First-principles data

Calculations on N<sub>11</sub>Si<sub>6</sub>Y<sub>3</sub> (P4bm) (at 9 GPa) with HSE06@PBE yield a calculated smallest direct gap of 4.601 eV.
With PBE+D3, we obtain for CaF<sub>6</sub>InLi (P-31c) a calculated smallest direct gap of 5.509 eV.